| Crystal | Symmetry | System | Functional | Remark | Result |
|---|---|---|---|---|---|
| monoclinic HfO<sub>2</sub> | - | nickel at an interstitial site, spin-polarized, total moment 1 μB at charge state +3 and 0 μB at charge state +2 | r2SCAN | such values missed their lab check | effective harmonic phonon energy of the q = +3 potential energy curve in the +3/+2 configuration coordinate diagram 23 meV; relaxation energy in charge state +2, from the equilibrium geometry of charge state +3 0.95 eV; Huang–Rhys factor in charge state +2, starting from the geometry of charge state +3 25; effective harmonic phonon energy of the q = +2 potential energy curve in the +3/+2 configuration coordinate diagram 30 meV; photoluminescence linewidth at 0 K for recombination of a conduction-band electron with the defect in charge state +3 0.50 eV |
| SiIN(C(CH<sub>3</sub>)(NCH<sub>3</sub>))(CH<sub>3</sub>) adsorbed on a cobalt/silicon-terminated CoSi<sub>2</sub>(110) slab | - | - | rev-vdW-DF2 | - | intramolecular N–Si bond length of the adsorbed species 1.71 Å; intramolecular Si–I bond length of the adsorbed species 2.50 Å |
| cubic AlP | - | niobium substitutional on aluminum, chemical potentials referenced to the elemental phases | r2SCAN with HSE06 band edges | not checked against measurements | defect formation enthalpy with the Fermi energy at midgap 2.04 eV; equilibrium charge state for a mid-gap Fermi level 0.00 e |
| 4H-SiC | No. 186 | complex of a scandium substitutional on silicon and the carbon self-interstitial, at the k site of Si, total magnetic moment 0 μ_B for q = -1 and 1 μ_B for q = -2 | HSE06 | - | mass-weighted displacement ΔQ between charge states -1 and -2 1.13 amu^½ Å; largest shift in atomic position between the relaxed -1 and -2 charge states 0.11 Å |